Simulation summary

crystal & space group & system & theory & computed lowest direct band-gap energy E$_{dir}$ [eV] \\
\hline
tetragonal Mg$_{4}$SnGe & P4/mmm & - & PBE0 & 0.993 \\
Sn$_{6}$MgZnO$_{8}$ & - & isolated sheet, +2% in-plane biaxial strain & HSE & 3.601 \\